First-principles data

compound, symmetry, case, experiment, functional, remark, result
chalcopyrite MgSiAs₂, -, "(110) slab, against: water", -, r2SCAN+rVV10, -, E_vac − E_VBM (semilocal DFT) 5.33 eV; electron affinity (semilocal DFT) 3.89 eV
AlSi₂B₄O₆N₄H, P1, -, -, G0W0 with the Bethe-Salpeter equation (from r2SCAN), -, lowest zero-momentum exciton energy E_X (G0W0/BSE) 5.81 eV; calculated E_b of the optical-gap exciton 1.18 eV
ordered Mg₀.₅Zn₀.₅O, I4₁/amd, -, -, r2SCAN, -, formation enthalpy -2.2 eV atom⁻¹
ZrPtAu2, Pmmn, (010) surface, -, r2SCAN, -, WF 4.8 eV
Ba4Zr3O8Se2, I4/mmm, -, -, HSE06, -, calculated minimum direct band gap 2.50 eV
Al₃Si, Pm-3m, (110) slab, -, r2SCAN, -, surface energy per unit area 0.8 J m⁻²
LT-Mo₂ZrO₈, -, -, "Mo2ZrO8 (monoclinic, C2/c): density 4.771 g/cm³ (powder, X-ray density, X-ray diffraction)", HSE06, -, calculated minimum direct band gap 4.97 eV; crystal density 3.39 g/cm3; E_compound − E_competing phases -44 meV per atom
Sr3Ni3GeP2, Cmc21, "(100) surface, no spin", -, r2SCAN, -, WF 1.4 eV
AcTlTe₂, R-3m, -, -, HSE06, -, calculated energy gap 1.7 eV
Ir₃Sr₂O₈, P4₁32, -, -, r2SCAN+rVV10, the magnetic order is undecided, net spin moment 0.1 μB per atom
Cr3Si, Pm-3n, -, -, PBEsol, -, bulk modulus K 267 GPa
Ga₂CuCa₂P₃, P-6m2, -, -, r2SCAN, -, bulk modulus K 74 GPa
Mo₅Ti₁₁N₁₅, P4mm, temperature: 1600, -, "PET-MAD, by classical dynamics at 300 K", -, α_L(300 K) from MD with a universal MLIP 9.0 ×10⁻⁶ K⁻¹
GaCuNi₂, P-3m1, -, -, r2SCAN, -, G 80 GPa; E-modulus 209 GPa
CaLaAl2Si2, P-6m2, -, -, r2SCAN, -, net spin moment 0.0 μB per atom
Sr₅O₄, C2/m, -, -, r2SCAN+rVV10, -, net spin moment 0.0 μB per atom
Al₅Ag₆Si₆BO₂₄, P2, -, -, HSE06, -, calculated energy gap 3.9 eV
YRbCs₂H₆, Fm-3m, -, -, r2SCAN, -, calculated energy gap 3.1 eV
Al₂PtIr₅Sc₆CsTe₂, P-4m2, -, -, r2SCAN, -, formation enthalpy -1.2 eV atom⁻¹
AgSbO₃, F-43m, (210) slab, -, r2SCAN, may be polar, surface energy per unit area 1.3 J m⁻²
TiMgN₂, Fdd2, -, -, r2SCAN, -, formation enthalpy -1.5 eV atom⁻¹
Y₂Ca₂O₅, R-3m, (0001) slab, -, r2SCAN+rVV10, -, surface energy per unit area 0.9 J m⁻²
MgBe3SiN4, P21/m, -, -, r2SCAN, -, average volume per atom 8 Å³ per atom
LiBeSnPN4, Pc, -, -, r2SCAN, -, formation enthalpy -0.7 eV atom⁻¹
ThP2O7, Cmcm, -, -, r2SCAN, -, G 18 GPa; E-modulus 45 GPa
Ba2PtAu2, Cmce, (111) surface, -, r2SCAN, -, WF 1.8 eV
Zn₈TeSe₄S₃, P3m1, -, -, r2SCAN, -, bulk modulus K 66 GPa
Nb3Ir5, P4/mmm, -, -, r2SCAN, -, crystal density 16.78 g/cm3; E_compound − E_competing phases 42 meV per atom; atomization energy per atom 7.46 eV atom⁻¹; density of states at the Fermi level 0.52 per eV per atom
TaMo2Ga2B4, P42/mmc, -, -, r2SCAN, -, crystal density 9.53 g/cm3; E_compound − E_competing phases 34 meV per atom; atomization energy per atom 5.98 eV atom⁻¹; density of states at the Fermi level 0.22 per eV per atom
Fe₇Ti₄Si, P-3m1, -, -, r2SCAN, -, average volume per atom 13 Å³ per atom
Sn₂AgPd₅, Pbam, -, -, r2SCAN, -, bulk modulus K 149 GPa
PaO₄B, P-1, -, -, r2SCAN+rVV10, -, G 32 GPa; E-modulus 88 GPa